Calculated properties

Compound & Space group & System & Functional & Result \\
\hline
CuBaSb & No. 194 & Sn_{Sb} center, 1 out of 8 & r2SCAN & lattice constant a 4.583 Å; lattice constant c 9.688 Å; mean distance from the doped site to its 3 nearest neighbours 2.625 Å; change in volume per atom 0.585 % \\
beta-gallium oxide & No. 12 & Ni_{Ga} center (4-fold site), 1 out of 12 & HSE06 & lattice constant a 12.29 Å; lattice constant b 3.037 Å; lattice constant c 5.808 Å; mean distance from the doped site to its 4 nearest neighbours 1.840 Å; change in volume per atom -0.103 % \\
perovskite zinc metagermanate & No. 62 & Ru_{Ge} center, 1 out of 8 & HSE06 & lattice constant a 5.089 Å; lattice constant b 7.342 Å; lattice constant c 5.011 Å; mean distance from the doped site to its 6 nearest neighbours 1.977 Å; change in volume per atom 1.263 % \\
SnSi₁₀C & No. 6 & Al_{Si} center (site 10 of 10), 1 out of 40 & r2SCAN & lattice constant a 6.641 Å; lattice constant b 3.742 Å; lattice constant c 9.323 Å; mean distance from the doped site to its 4 nearest neighbours 2.390 Å; change in volume per atom 0.336 % \\